{"formula": "gallium aluminum antimonide GaAl2Sb3", "sg": "Imm2, No. 44", "xc": "MACE-MPA-0 (machine-learned potential)", "volume per atom [Å³ per atom]": 29.9}
{"formula": "CaWO4 (calcium tungsten oxide)", "sg": "I4_1/a, No. 88", "case": "-2% biaxial strain in the (001) plane", "xc": "MACE-MPA-0 (machine-learned potential)", "strain energy [meV atom⁻¹]": 5.700, "direction-averaged in-plane stress σip (positive for tension) [GPa]": -3.505}
{"formula": "CuAu-type InGaAs2", "xc": "vdW-DF2", "remark": "doubtful", "θD from the mean sound velocity [K]": 241.8}
{"formula": "SrPbTiSnO6", "sg": "R3m, No. 160", "xc": "PET-MAD-S 1.6 (machine-learned potential)", "volume per atom [Å³ per atom]": 12.8}
{"formula": "ZrS2 (zirconium(IV) sulfide)", "sg": "P4_2/nmc, No. 137", "xc": "r2SCAN meta-GGA", "heat of formation [eV per atom]": -1.58, "measured": "ZrS2 (P-3m1): formation enthalpy = -138 kcal/mol, or -1.99 eV/atom (298 K)"}
{"formula": "Fe4GeSi3", "sg": "R3, No. 146", "xc": "PET-OMat-S (machine-learned potential)", "c44 [GPa]": 118.3}
{"formula": "Li2HCl", "sg": "R-3m, No. 166", "xc": "GW (G0W0 from PBEsol)", "calculated band-gap energy [eV]": 6.10}
{"formula": "Ta4WN5", "sg": "P-6m2", "case": "-1% uniaxial strain along [0001]", "xc": "r2SCAN meta-GGA", "mean ε_trans [%]": 0.233}
{"formula": "Cs2SBr3I3", "sg": "R3m, No. 160", "xc": "SevenNet-l3i5 (machine-learned potential)", "lowest zone-center optical phonon frequency (negative if imaginary) [cm-1]": 17.98}
{"formula": "ZrSnS2Se2", "sg": "P3m1, No. 156", "case": "-1% uniaxial strain along [1-100]", "xc": "PET-MAD-S 1.6+D3(BJ) (machine-learned potential)", "volume per atom [Å³ per atom]": 24.2}
{"formula": "δ-titanium dihydride", "sg": "Fm-3m, No. 225", "xc": "PET-OMat-S (machine-learned potential)", "remark": "doubtful: the cell is unstable against strain in DFT", "c11 [GPa]": 107.5, "c12 [GPa]": 117.1, "c44 [GPa]": 6.08}
{"formula": "tantalum carbide Ta8C5", "sg": "R-3m, No. 166", "case": "+1.5% uniaxial strain along [0001]", "xc": "DFT (PBE)", "volume per atom [Å³ per atom]": 13.3}
{"formula": "Y2ScAlN4", "sg": "R3m", "xc": "DFT (PBEsol)", "c33 [GPa]": 396.1, "c44 [GPa]": 122.2}
{"formula": "indium aluminum gallium phosphide In3AlGa2P6", "sg": "P31m, No. 157", "xc": "DFT (PBEsol)", "remark": "doubtful", "⟨ε∞⟩": 10.24, "n_avg (long-wavelength limit, mean over directions)": 3.200}
{"formula": "LaYSc2O6", "sg": "P-3m1", "case": "+3% biaxial strain in the (10-10) plane, other dimensions held", "xc": "DFT-LDA", "me* [m₀]": 0.98}
{"formula": "Cd2STe", "sg": "P3m1", "case": "+4.5% biaxial strain in the (0001) plane, other dimensions held", "xc": "Stillinger-Weber (force field)", "strain energy [meV atom⁻¹]": 40.84, "direction-averaged in-plane stress σip (positive for tension) [GPa]": 4.688}